First-principles data

bare hex-La2O3(0001), etch step COF2(g) → COF (on 1 La and 1 O) + F (on 3 La), with the surface's La-O formed (COF2 breaking its C-F bond), 1.20 nm² cell by r²SCAN+rVV10 (remark: the saddle covers only a later part of the step) -> scissile F–C bond length in the transition structure 1.77 Å